Computed values

Calculations on rhombohedral MgAl2Se2S2 in R-3m (at 600 K) with r2SCAN+rVV10 yield a phonon frequency below which 50% of the heat is carried of 74 1/cm and a phonon frequency below which 90% of the heat is carried of 127 1/cm. With r2SCAN+rVV10, we obtain for monoclinic C9H18S2Te in P2_1 a formation energy relative to the convex hull of 97 meV/atom, a cohesive energy of the solid of 4.10 eV atom⁻¹, a calculated density of 1.85 g/cm^3 and a formation energy per atom including spin-orbit coupling of -0.096 eV atom⁻¹. Calculations on cubic cobalt sulfarsenide in P2_13 with r2SCAN (remark: signs depend on the cell's orientation) yield a piezoelectric coefficient d14 of -1.2 pC/N. With r2SCAN, we obtain for orthorhombic-I HfO2 in Pbca a mh* (Fröhlich model) of 3.9 m_e and an electron Fröhlich mass of 1.3 m_e. Calculations on orthorhombic NbRhSi in Pnma with HSE06+SOC yield an intrinsic electrical conductivity divided by the relaxation time at 300 K of 63 ×10¹⁸ per Ω m s, an intrinsic electrical conductivity divided by the relaxation time at 600 K of 65 ×10¹⁸ per Ω m s and an intrinsic electrical conductivity divided by the relaxation time at 900 K of 68 ×10¹⁸ per Ω m s. With r2SCAN, we obtain for black dioptase (CuSiO3) in R-3 (at 600 K) a lattice contribution to the thermal conductivity of 3.5 W/m·K, a lattice thermal conductivity without isotope scattering of 3.5 W/m·K, a lattice thermal conductivity of a polycrystal with 100 nm grains of 2.6 W/m·K, a thermal diffusivity α (lattice only) of 1.5 mm²/s, a CV/V of 2.32 MJ/(m³ K) and an anharmonic phonon line width in % of frequency (heat-capacity-weighted average) of 2.6. With r2SCAN, we obtain for monoclinic rubidium lanthanum tungstate in C2/m a specific heat capacity at constant volume cV (T = 298 K) of 0.318 J/g·K. With r2SCAN, we obtain for NbPd8 in I4/mmm an EPC constant λ of 0.17, a relative contribution of the three lowest phonon branches to λ of 26 %, a SC transition temperature (Tc) of 0.00 K, an anisotropic superconducting transition temperature of 0.00 K, a γ (with electron-phonon mass enhancement) of 15 mJ/(K² mol of formula units) and a density of states at the Fermi level for both spins of 0.62 per eV per atom. Calculations on orthorhombic InGa2N3 in Cmc2_1 with r2SCAN yield a band center of the strongest IR absorption of 517 1/cm, an IR intensity of the most intense mode of 1674 km/mol, a total IR intensity of 5666 km/mol and a frequency of the highest polar LO mode of 704 1/cm. Calculations on monoclinic La4N2Se3 in C2/c with r2SCAN+rVV10 (remark: without LO-TO splitting) yield a highest-frequency Γ mode without LO–TO splitting of 526 1/cm. Calculations on tetragonal SnVO4 in I4_1md (at 300 K) with r2SCAN+U yield a lattice thermal conductivity κL in the a direction of 5.0 W/m·K, a lattice thermal conductivity along the b axis of 5.0 W/m·K and a c-axis phonon thermal conductivity kph of 5.0 W/m·K. Calculations on tetragonal HfTaN in P4/nmm with r2SCAN yield an EPC constant λ of 0.67, a relative contribution of the three lowest phonon branches to λ of 36 %, a SC transition temperature (Tc) of 4.4 K, an anisotropic superconducting transition temperature of 5.9 K, a McMillan Tc of 5.1 K and a Tc (Allen-Dynes) of 5.2 K. Calculations on electrons in SrCaS6 in C2 with HSE06+SOC yield a thermopower S with 1e+18 carriers/cm³ at 300 K of -487 uV/K, a thermopower S with 1e+19 carriers/cm³ at 300 K of -294 uV/K, a thermopower S with 1e+20 carriers/cm³ at 300 K of -139 uV/K and a thermopower S with 1e+21 carriers/cm³ at 300 K of -70 uV/K. With r2SCAN+rVV10, we obtain for orthorhombic SrCaCdP2 in Cmc2_1 (at 600 K) a 100 × F_cubic/F_harmonic at classical thermal displacements of 26, a percent of heat-carrying phonon scattering due to four-phonon processes of 12 and a tunnelling contribution as a percentage of thermal conductivity of 13. Calculations on holes in TiP2S6 in Fdd2 with HSE06+SOC yield a thermopower S with 1e+18 carriers/cm³ at 300 K of 672 uV/K, a thermopower S with 1e+19 carriers/cm³ at 300 K of 474 uV/K, a thermopower S with 1e+20 carriers/cm³ at 300 K of 277 uV/K and a thermopower S with 1e+21 carriers/cm³ at 300 K of 90 uV/K. Calculations on Na2BaSi2O6 in P21 with r2SCAN (remark: signs depend on the cell's orientation) yield a second-order NLO tensor element d22 of -0.35 pm/V, a second-order NLO tensor element d16 of 0.22 pm/V, a second-order NLO tensor element d14 of 0.03 pm/V and a second-order NLO tensor element d23 of -0.01 pm/V. With r2SCAN, we obtain for AlB2-type tantalum diboride a F_vib(50 K) of 85 meV/atom, a F_vib(100 K) of 84 meV/atom, a F_vib(200 K) of 76 meV/atom, a F_vib(298 K) of 62 meV/atom, a F_vib(600 K) of -11 meV/atom and a F_vib(1000 K) of -162 meV/atom. With r2SCAN, we obtain for hexagonal CaZnGe in P-6m2 a critical temperature Tc (Coulomb pseudopotential μ* = 0.10) of 1.6 K and a critical temperature Tc (Coulomb pseudopotential μ* = 0.16) of 0.50 K. With HSE06, we obtain for triclinic ZnTaO3F in P-1 a high-frequency dielectric constant of 3.42, an index of refraction (n) of 1.85, a n_max − n_min of 0.133, a reflectance R (hν < Eg) of 0.089 and a clamped-ion polarisability of 8.15 Å³ per formula unit. With r2SCAN and r2SCAN+rVV10, we obtain for Ba4Ag4Si2Te9 in Pbam an εs of 14.6. With r2SCAN+SOC, we obtain for positive charge carriers (holes) in tetragonal TiSn2O4 in P4_2/mbc (remark: The undoped crystal's own electrons and holes change the coefficient by 10 μV/K or more up to 10¹⁸ per cm³ at 900 K, and the second set's often at heavier doping and lower temperature too. Those values hang on the gap, and on giving electrons and holes the same relaxation time. r2SCAN usually makes a gap too narrow) a thermopower S with 1e+18 carriers/cm³ at 300 K of 608 uV/K, a thermopower S with 1e+19 carriers/cm³ at 300 K of 410 uV/K, a thermopower S with 1e+20 carriers/cm³ at 300 K of 218 uV/K and a thermopower S with 1e+21 carriers/cm³ at 300 K of 70 uV/K. Calculations on hexagonal NdPdAs in P6_3/mmc with r2SCAN yield a TCR at 300 K of 0.35 % per K, an electrical resistivity at 77 K of 18 μΩ-cm, a ρ_wire (8 nm, 300 K, best of three axes) of 120 μΩ-cm, a 300 K current-weighted mean free path of conduction electrons of 9.9 nm, a Drude relaxation time at 300 K of 14 fs and an electronic thermal conductivity κe at 300 K estimated using the Wiedemann-Franz law of 8.2 W/m·K. Calculations on electron transport in trigonal GeAsTe3 in P-31m with HSE06+SOC yield a thermopower S with 1e+18 carriers/cm³ at 300 K of -224 uV/K, a thermopower S with 1e+19 carriers/cm³ at 300 K of -115 uV/K and a thermopower S with 1e+20 carriers/cm³ at 300 K of -60 uV/K. With r2SCAN+SOC, we obtain for electrons in Ge2OF2 in C2/m a thermopower S with 1e+18 carriers/cm³ at 600 K of -733 uV/K, a thermopower S with 1e+19 carriers/cm³ at 600 K of -534 uV/K, a thermopower S with 1e+20 carriers/cm³ at 600 K of -338 uV/K and a thermopower S with 1e+21 carriers/cm³ at 600 K of -157 uV/K.